BaPd5 (P6/mmm, hexagonal), copper substituting for palladium (8-fold site), 1 in 30 | PET-OMat-S (machine-learned potential) | energy of substitution: 0.13 eV
EuAl2Ge2 (P-3m1), (11-20) surface, 4.2 Å film | r2SCAN | magnetization M: 1.40 μB/atom
Nb3SBr7 (P3m1, trigonal), freestanding sheet, 2 layers | HSE12s (remark: doubtful) | ionization energy: 6.61 eV
Fe5Pt3 (Cmmm), neutral Fe-on-Pt antisite (next to 8 Fe and 4 Pt), 32-atom cell, Pt-rich | OFR2 (remark: doubtful: it includes the strain energy of another functional's geometry) | E_form: 1.05 eV